First-principles data

Task: estimate the r²SCAN+rVV10 result for Sr₃P in Pnma.
Answer: Sr 4d contribution to N(EF) in states per eV per Sr atom 0.13 and P 3p contribution to N(EF) in states per eV per P atom 0.031

Q: What does r²SCAN+U give for Ti₄Mn₃LaO₁₂ in Im3̄?
A: The La 5d contribution to N(EF) in states per eV per La atom is 0.016, the La 4f contribution to N(EF) in states per eV per La atom is 0.045, the Mn 3d contribution to N(EF) in states per eV per Mn atom is 0.005, the Ti 3d contribution to N(EF) in states per eV per Ti atom is 0.62 and the O 2p contribution to N(EF) in states per eV per O atom is 0.025.

Task: estimate the r2SCAN result for AlGaCo₂Fe₂Mn₂ in P4̄m2.
Answer: Mn 3d contribution to N(EF) in states per eV per Mn atom 0.50, Fe 3d contribution to N(EF) in states per eV per Fe atom 1.31, Co 3d contribution to N(EF) in states per eV per Co atom 0.20, Ga 4s contribution to N(EF) in states per eV per Ga atom 0.021, Ga 4p contribution to N(EF) in states per eV per Ga atom 0.18 and Al 3p contribution to N(EF) in states per eV per Al atom 0.15

Q: What does r2SCAN give for SnZr₅Sb₂ in I4/mcm?
A: The Zr 4d contribution to N(EF) in states per eV per Zr atom is 1.10, the Sn 5s contribution to N(EF) in states per eV per Sn atom is 0.008, the Sn 5p contribution to N(EF) in states per eV per Sn atom is 0.12, the Sb 5s contribution to N(EF) in states per eV per Sb atom is 0.013 and the Sb 5p contribution to N(EF) in states per eV per Sb atom is 0.078.

Q: What does r2SCAN give for V₃Sc₂Si₄ in P4₁2₁2?
A: The Sc 3d contribution to N(EF) in states per eV per Sc atom is 0.39, the V 3d contribution to N(EF) in states per eV per V atom is 0.83 and the Si 3p contribution to N(EF) in states per eV per Si atom is 0.075.

Q: What does r2SCAN give for Pt₆NiMn in P4/mmm?
A: The Mn 3d contribution to N(EF) in states per eV per Mn atom is 0.20, the Ni 3d contribution to N(EF) in states per eV per Ni atom is 1.25 and the Pt 5d contribution to N(EF) in states per eV per Pt atom is 0.86.

Q: What does r2SCAN give for Ga₂InLa₂ in Cmmm?
A: The La 5d contribution to N(EF) in states per eV per La atom is 0.67, the La 4f contribution to N(EF) in states per eV per La atom is 0.070, the In 5s contribution to N(EF) in states per eV per In atom is 0.013, the In 5p contribution to N(EF) in states per eV per In atom is 0.44, the Ga 4s contribution to N(EF) in states per eV per Ga atom is 0.022 and the Ga 4p contribution to N(EF) in states per eV per Ga atom is 0.26.

Q: What does r2SCAN give for C15 Ni₂Lu?
A: The Lu 5d contribution to N(EF) in states per eV per Lu atom is 0.34, the Lu 4f contribution to N(EF) in states per eV per Lu atom is 0.004 and the Ni 3d contribution to N(EF) in states per eV per Ni atom is 0.49.